{"formula": "AuIn2AsS2", "sg": "I-4m2", "xc": "HSE", "remark": "doubtful: it includes the strain energy of another functional's geometry", "formation energy per atom [eV/atom]": -0.34}
{"formula": "delta-Al₃Ni₂", "xc": "GGA-PBEsol", "formation energy per atom [eV/atom]": -0.63, "expt.": "formation enthalpy -282.4 kJ/mol (hexagonal, 298 K)"}
{"formula": "BaAuAl", "sg": "Pnma, No. 62", "xc": "rMS-RPBEl", "remark": "doubtful: it includes the strain energy of another functional's geometry", "formation energy per atom [eV/atom]": -0.58}
{"formula": "MgCdCl₂", "sg": "C2/m, No. 12", "xc": "RPA@r²SCAN", "remark": "doubtful: it includes the strain energy of another functional's geometry", "formation energy per atom [eV/atom]": -1.47}
{"formula": "Sr₂WTiO₆", "sg": "C2/m, No. 12", "xc": "GGA-PBEsol", "formation energy per atom [eV/atom]": -2.90}
{"formula": "YIrAl", "sg": "P6̄2m, No. 189", "xc": "HSE", "remark": "doubtful: it includes the strain energy of another functional's geometry", "formation energy per atom [eV/atom]": -1.01}
{"formula": "TaV₃Ir₂Co₄", "sg": "Pmc2₁, No. 26", "xc": "GGA-PBEsol", "formation energy per atom [eV/atom]": -0.30}
{"formula": "InGaNAs", "sg": "Cm", "xc": "r²SCAN", "formation energy per atom [eV/atom]": -0.16}
{"formula": "La2Se2HF", "sg": "P-6m2", "xc": "r²SCAN", "formation energy per atom [eV/atom]": -2.55}
{"formula": "SrBa₂As₂", "sg": "P3̄m1, No. 164", "xc": "GGA-PBEsol", "formation energy per atom [eV/atom]": -1.07}
{"formula": "Y4AsSb2Se", "sg": "Imma", "case": "Imma order with 62% unlike pairs", "xc": "r²SCAN", "formation energy per atom [eV/atom]": -1.67}
{"formula": "Al4BN4P", "sg": "R3m", "xc": "MACE-MPA-0 (machine-learned potential)", "formation energy per atom [eV/atom]": -0.82}
{"formula": "Cd₃Hg₂Se₅", "sg": "Imm2, No. 44", "xc": "SevenNet-0+D3(BJ) (machine-learned potential)", "formation energy per atom [eV/atom]": -0.41}
{"formula": "Ca₄RhAg₃", "sg": "R3̄m, No. 166", "xc": "vdW-DF-C09", "formation energy per atom [eV/atom]": -0.34}
{"formula": "HfTi₅C₄", "sg": "P3m1, No. 156", "xc": "HSE", "formation energy per atom [eV/atom]": -0.83}
{"formula": "Na₅AuAs₂", "sg": "R3̄m, No. 166", "xc": "MACE-MPA-0 (machine-learned potential)", "formation energy per atom [eV/atom]": -0.47}
{"formula": "Rb₄CsH₅", "sg": "R3̄m, No. 166", "xc": "PET-MAD-S 1.6 (machine-learned potential)", "formation energy per atom [eV/atom]": -0.24}
{"formula": "TiPtS₂Se₂", "sg": "P3̄m1, No. 164", "xc": "r²SCAN+D3(BJ)", "formation energy per atom [eV/atom]": -0.94}
{"formula": "Li₂CaAsP", "sg": "Cm, No. 8", "xc": "r²SCAN", "formation energy per atom [eV/atom]": -0.96}
{"formula": "CaPbMo₂O₈", "sg": "I4̄, No. 82", "xc": "SCAN", "remark": "doubtful: it includes the strain energy of another functional's geometry", "formation energy per atom [eV/atom]": -2.40}
{"formula": "Pd5PbP", "sg": "P4/mmm", "xc": "HSE", "remark": "doubtful: it includes the strain energy of another functional's geometry", "formation energy per atom [eV/atom]": -0.61}
{"formula": "GeSi₇", "sg": "R3̄m, No. 166", "xc": "GGA-PBEsol", "formation energy per atom [eV/atom]": 0.01}
{"formula": "Pt₄Fe₄Ga", "sg": "I4/mmm, No. 139", "xc": "GGA-PBEsol", "formation energy per atom [eV/atom]": -0.21}
{"formula": "C₆H₈FNS₂", "sg": "P4₁, No. 76", "xc": "DFT-LDA", "remark": "doubtful: it includes the strain energy of another functional's geometry", "formation energy per atom [eV/atom]": -0.20}